Computed values

With PBEsol, we obtain for magnesia(110) surface (22.5 Å thick layer) (remark: doubtful: it includes the strain energy of another functional's geometry) a surface energy σ of 2.53 J m⁻². As measured, MgO (Fm-3m) has a mean surface energy of 1 J/m² (298 K). Calculations on the (100) surface of LuNi2B2C (I4/mmm) (5.1 Å film) with PBE (remark: doubtful: it includes the strain energy of another functional's geometry) yield a surface energy σ of 2.30 J m⁻². With LDA, we obtain for hexagonal tantalum disilicide(0001) surface (4.4 Å thick layer) (remark: doubtful: it includes the strain energy of another functional's geometry) a surface energy σ of 2.48 J m⁻². Calculations on CoNiGeSi(110) surface (Pmm2, #25) (8.9 Å thick layer) with PBEsol yield a surface energy σ of 1.25 J m⁻². With PBE+D3, we obtain for In2AlSb2As(11-20) surface (P3m1, #156) (8.9 Å thick layer) (remark: doubtful: it includes the strain energy of another functional's geometry) a surface energy σ of 0.56 J m⁻². Calculations on the (010) surface of Pt2GeSi (Pmc21) (18.0 Å film) with r2SCAN (remark: doubtful: it includes the strain energy of another functional's geometry) yield a surface energy σ of 1.82 J m⁻². Calculations on wurtzite boron phosphide(11-20) surface (11.2 Å thick layer) with LAK (remark: doubtful: it includes the strain energy of another functional's geometry) yield a surface energy σ of 1.71 J m⁻². Calculations on CsCrS2(11-20) surface (R-3m, #166) (7.3 Å thick layer) with LDA (remark: doubtful: it includes the strain energy of another functional's geometry) yield a surface energy σ of 0.55 J m⁻². Calculations on MnFeNi2(110) surface (P4/mmm, #123) (3.7 Å thick layer) with PBEsol (remark: doubtful: it includes the strain energy of another functional's geometry) yield a surface energy σ of 2.75 J m⁻². With PBE, we obtain for orthorhombic lanthanum tantalate(010) surface (15.0 Å thick layer) a surface energy σ of 0.66 J m⁻². Calculations on Pt3PdBi8(0001) surface (R-3, #148) (7.8 Å thick layer) with PBE yield a surface energy σ of 0.68 J m⁻². With PET-OMAD-S (machine-learned potential), we obtain for SrCaOsH6(110) surface (F-43m, #216) (5.2 Å thick layer) a surface energy σ of 0.61 J m⁻². With PBEsol, we obtain for rhombohedral copper scandium oxide(10-10) surface (5.5 Å thick layer) a surface energy σ of 1.38 J m⁻². With PBEsol, we obtain for the (100) surface of SrRuO3 (Pnma) (5.5 Å film) a surface energy σ of 1.14 J m⁻². Calculations on TiPdSi2(010) surface (Pmc2_1, #26) (9.5 Å thick layer) with PBEsol yield a surface energy σ of 1.55 J m⁻². With WC, we obtain for MnZnO2(11-20) surface (P-6m2, #187) (7.1 Å thick layer) (remark: not the ground state; doubtful: it includes the strain energy of another functional's geometry) a surface energy σ of 1.06 J m⁻². Calculations on the (100) surface of TaNbN (P4/nmm) (7.8 Å film) with PBE (remark: doubtful: it includes the strain energy of another functional's geometry) yield a surface energy σ of 2.37 J m⁻². With optB88-vdW, we obtain for TiNbO4(100) surface (Cmmm, #65) (10.0 Å thick layer) (remark: doubtful: it includes the strain energy of another functional's geometry) a surface energy σ of 1.18 J m⁻². With SevenNet-l3i5 (machine-learned potential), we obtain for the (010) surface of orthorhombic PtSi (Pnma) (3.6 Å film) a surface energy σ of 1.13 J m⁻². Calculations on strontium hexaboride(311) surface (Pm-3m, #221) (3.8 Å thick layer) with PBEsol+D3 (remark: doubtful: it includes the strain energy of another functional's geometry) yield a surface energy σ of 2.44 J m⁻². Calculations on the (100) surface of VNbO4 (Imm2) (6.0 Å film) with PET-OMat-S (machine-learned potential) yield a surface energy σ of 0.37 J m⁻². Calculations on LiAgTa2Te6(010) surface (C2/m, #12) (3.7 Å thick layer) with PBE (remark: doubtful: it includes the strain energy of another functional's geometry) yield a surface energy σ of 0.29 J m⁻². With PBEsol, we obtain for MnP-type nickel germanide(001) surface (8.6 Å thick layer) a surface energy σ of 1.69 J m⁻². Calculations on ordered W0.5Mo0.5(010) surface (Cmmm, #65) (13.5 Å thick layer) with PBE yield a surface energy σ of 3.03 J m⁻².